First-principles data

[DFT (r2SCAN)] CaB5O7F3 (Cmc21): calculated density = 2.65 g/cm^3, E_compound − E_competing phases = -21 meV/atom, cohesive energy of the solid = 6.42 eV atom⁻¹
[r2SCAN+rVV10, without spin-orbit coupling, averaged at 300 K, over all directions] SrV2O5 (Pmmn): avg. m_h* = 8.00 m₀
[r2SCAN+rVV10] In7IrSe20 (P1), (1-10) surface: surface energy per unit area = 0.16 J/m^2
[r2SCAN+rVV10] (001)-oriented K₃SeI surface (Pnma, #62): surface energy per unit area = 0.27 J/m^2
[DFT (r2SCAN)] Sc3AgN (I4/mcm): atomic volume = 17.1 Å³/atom
[DFT (r2SCAN)] Ag₁₆Cu₈NiO₄(PO₄)₇ (P1, #1) (remark: the magnetic order is undecided): magnetic moment per atom = 0.08 μB per atom
[r2SCAN+rVV10] (021)-oriented Pb₄Sn₁₁MoTe₁₆ surface (I4/mmm, #139): surface energy per unit area = 0.38 J/m^2
[r2SCAN+rVV10] CuHgInTe3 (Cm), (201) surface: surface energy per unit area = 0.46 J/m^2
[DFT (r2SCAN)] In₃₂RhS₃₁ (P1, #1): enthalpy of formation = -0.66 eV atom⁻¹
[r2SCAN+D4] Bi₄SiSe₇ (P-3m1, #164): incompressibility = 36 GPa
[HSE06, on the structure from r2SCAN+U, of the electrons alone, at long wavelengths] La2NiO4 (Cmce): birefringence = 0.093, refractive index = 2.146
[r2SCANh] MnSn₇Nb₈O₂₈ (C2, #5): calculated band gap including spin-orbit coupling = 2.86 eV, calculated density = 5.50 g/cm^3, E_compound − E_competing phases = 112 meV/atom
[DFT (r2SCAN)] Mg₂ZnO₃ (I4/mmm, #139): atomic volume = 9.4 Å³/atom
[r2SCAN+rVV10] Lu₄SiS₃ (I4/mmm, #139): Wulff shape elongation = 1.06, flatness of the equilibrium crystal shape = 1, weighted surface energy of the Wulff shape = 0.98 J/m^2, 5 nm particle formation energy = -1.708 eV atom⁻¹, sphericity (Wulff construction) = 0.81, proportion of the equilibrium crystal habit covered by {001} faces = 31.2 %
[the study of adsorption in BEEF-vdW (on RPBE's structures)] (130)-oriented V₃GaO surface (Cmcm, #63): BEEF-vdW ensemble uncertainty in the H adsorption energy = 0.08 eV
[HSE06+D3] Sc2TeSe2 (Fddd): atomic volume = 24.7 Å³/atom
[HSE06 with spin-orbit coupling] Cd₂SnSiAs₄ (I-4, #82): E_g (HSE06+SOC) = 0.83 eV, HSE06 valence-band split-off energy = 0.352 eV, VBM spin splitting (HSE06) = 0.000 meV, HSE06 k-linear spin-splitting coefficient at the VBM = 0.24 eV Å, Rashba contribution to the spin texture at the valence band edge (HSE06) = 0.00 %, HSE06 share of the spin texture along one axis near the VBM = 50 %
[learned potential, on a structure that it relaxed and DFT didn't] Y2Co3Ru3B4 (P2/m), (010) surface: hydrogen adsorption energy predicted by a machine-learning interatomic potential on a structure optimised by the potential rather than by DFT = -0.80 eV
[BEEF-vdW, on RPBE's structures] HfTaB3 (Cmcm), (131) surface: BEEF-vdW hydrogen adsorption energy E_ads = -0.80 eV
[r2SCAN+rVV10] defect chalcopyrite zinc gallium telluride, neutral V_{Te}, under tellurium-rich conditions: formation energy = 2.42 eV
[DFT (r2SCAN)] Y₄HfN₅ (I4/m, #87): atomic volume = 13.9 Å³/atom
[DFT (r2SCAN)] MnCo8 (I4/mmm): modulus of rigidity = 81 GPa, Young's modulus = 214 GPa
[DFT (r2SCAN)] BaGa4O7 (C2/c), (100) surface: surface energy per unit area = 1.10 J/m^2
[r2SCAN+rVV10] AgAlSiSe4 (I-4): modulus of rigidity = 16 GPa, Young's modulus = 43 GPa
[DFT (r2SCAN)] TaAu (P4/mmm, #123), Heᵢ: binding energy (BE) of one additional He atom = -3.64 eV, partial atomic volume of a single added He atom = 8.1 Å3, change in total magnetization of the cell upon insertion of one He atom = 0.00 μ_B
[DFT (r2SCAN)] (311)-oriented Zr₂S₃ surface (Fddd, #70): work function Φ = 4.36 eV
[r2SCAN+U] pyroxmangite (manganese metasilicate) (P-1, #2), (01-1) surface plane: ionization potential = 5.84 eV
[DFT (r2SCAN)] Sc₂₁N₁₃ (R3, #146), non-spin-polarized: atomic volume = 14.7 Å³/atom
[r2SCAN+rVV10] ThGeTe (I4/mmm, #139): Wulff shape elongation = 1, flatness of the equilibrium crystal shape = 2.233, percentage area of the main crystallographic form in the equilibrium habit = 52 %, weighted surface energy of the Wulff shape = 0.75 J/m^2, 5 nm particle formation energy = -0.965 eV atom⁻¹, sphericity (Wulff construction) = 0.82
[DFT (r2SCAN)] (20-1)-oriented Mo₂Pd₃ surface (C2/m, #12): work function Φ = 4.48 eV
[DFT (r2SCAN)] GdPtIn₂ (Cmcm, #63): incompressibility = 98 GPa
[hybrid DFT (HSE06)] CsYSe₂ (R-3m, #166): calculated E_gap = 2.63 eV